Q: What does r2SCAN meta-GGA give for NaGaTe2 in No. 140?
A: The ρ is 4.96 g cm⁻³, the E_compound − E_competing phases is 8 meV atom⁻¹ and the crystal binding energy relative to isolated atoms is 2.83 eV per atom.

Q: What does r2SCAN+U give for RaCd2V2O8 in I41/acd?
A: The ρ is 5.91 g cm⁻³ and the E_compound − E_competing phases is -20 meV atom⁻¹.

Q: What does r2SCAN meta-GGA give for PaSbO5 in No. 64?
A: The ρ is 7.36 g cm⁻³, the E_compound − E_competing phases is 89 meV atom⁻¹ and the crystal binding energy relative to isolated atoms is 5.92 eV per atom.

Q: What does DFT-LDA give for CaRh2Ge2 in I4/mmm?
A: The ρ is 7.62 g cm⁻³, the E_compound − E_competing phases is -94 meV atom⁻¹ and the electronic DOS g(E_F) is 0.29 per eV per atom.